Computed values

[PBEsol on HSE06 geometries] α-Al2O3 [R-3c], interstitial O next to interstitial O, charge -1, spin 1/2, about C1 symmetry, nucleus: Al with 7 O at 1.89 to 2.17 Å, 1.91 Å from the atom with the most spin (remark: this charge is never the stable one): ²⁷Al nuclear quadrupole coupling constant (NQCC) = 3.51 MHz, net unpaired spin inside the atomic Voronoi polyhedron = -0.003 electrons
[r2SCAN on HSE06 geometries] w-AlN, point defect C_{N}, charge +1, spin 1, about C1 symmetry, nucleus: Al with 3 N at 1.84 to 1.87 Å and 1 C at 2.04 Å, 2.04 Å from the atom with the most spin: ²⁷Al nuclear quadrupole coupling constant (NQCC) = 9.10 MHz, net unpaired spin inside the atomic Voronoi polyhedron = 0.046 electrons